With SevenNet-0+D3(BJ) (machine-learned potential), we obtain for Bi3 Sb1 Se1 Te5 [Cm] a Hill shear modulus of 12.33 GPa, an isotropic Young's modulus in the Voigt–Reuss–Hill (VRH) scheme of 33.56 GPa, a highest Gamma-point phonon wavenumber of the calculated cell of 155.8 cm-1, a mixing enthalpy with respect to C2/m Sb4SeTe5 and C2/m Bi4SeTe5 of 2.239 meV per atom and a ν_VRH of 0.361.
With SevenNet-0 (machine-learned potential), we obtain for W6Al2GaC3 [Cm] a Hill shear modulus of 49.97 GPa, an isotropic Young's modulus in the Voigt–Reuss–Hill (VRH) scheme of 138.2 GPa, a highest Gamma-point phonon wavenumber of the calculated cell of 626.2 cm-1, a mixing enthalpy with respect to R3m W2GaC and R3m W2AlC of -0.857 meV per atom, a ν_VRH of 0.383 and an aggregate compressional wave velocity VP of 4.489 km/s.
Calculations on Si5 Sn1 [P3m1] with DFT (PBEsol) yield a Hill shear modulus of 44.31 GPa, an isotropic Young's modulus in the Voigt–Reuss–Hill (VRH) scheme of 112.0 GPa, an elastic modulus C11 of 137.8 GPa, an elastic modulus C12 of 55.10 GPa, an elastic modulus C13 of 39.81 GPa and an elastic modulus C33 of 166.4 GPa.
Calculations on Al1 Cu1 In1 Li1 S1 Te3 [P1] with PET-OMAD-S+D3(BJ) (machine-learned potential) yield a Hill shear modulus of 16.87 GPa, an isotropic Young's modulus in the Voigt–Reuss–Hill (VRH) scheme of 45.17 GPa, a highest Gamma-point phonon wavenumber of the calculated cell of 457.3 cm-1, a mixing enthalpy with respect to I-4 LiCuInAlTe4 and I-4 LiCuInAlS4 of 11.68 meV per atom, a ν_VRH of 0.339 and an aggregate compressional wave velocity VP of 3.686 km/s.
Calculations on ordered Zn0.25Cd0.75Te [P3m1] with PET-OMAD-S+D3(BJ) (machine-learned potential) yield a Hill shear modulus of 14.37 GPa, an isotropic Young's modulus in the Voigt–Reuss–Hill (VRH) scheme of 39.08 GPa, an elastic modulus C11 of 64.14 GPa, an elastic modulus C12 of 38.46 GPa, an elastic modulus C13 of 32.37 GPa and an elastic modulus C33 of 82.89 GPa.
Calculations on Pt1 Zn2 Zr1 [F-43m] with PET-OMAD-S (machine-learned potential) yield a Hill shear modulus of 27.09 GPa, an isotropic Young's modulus in the Voigt–Reuss–Hill (VRH) scheme of 76.55 GPa, an elastic modulus C11 of 157.0 GPa, an elastic modulus C12 of 141.1 GPa, an elastic modulus C44 of 57.62 GPa and a ν_VRH of 0.413.
Calculations on MgZn2WAs4 [I-42m] with PET-OMat-S (machine-learned potential) yield a Hill shear modulus of 16.62 GPa, an isotropic Young's modulus in the Voigt–Reuss–Hill (VRH) scheme of 45.31 GPa, an elastic modulus C11 of 72.79 GPa, an elastic modulus C12 of 44.36 GPa, an elastic modulus C13 of 46.65 GPa and an elastic modulus C33 of 74.19 GPa.
Calculations on Ba4 C1 P1 [P2/m] with MACE-MPA-0 (machine-learned potential) yield a Hill shear modulus of 5.62 GPa, an isotropic Young's modulus in the Voigt–Reuss–Hill (VRH) scheme of 14.72 GPa, a ν_VRH of 0.310, an aggregate compressional wave velocity VP of 2.376 km/s, a S-wave velocity of the polycrystalline material of 1.246 km/s and a Debye temperature from elastic constants of 116.4 K.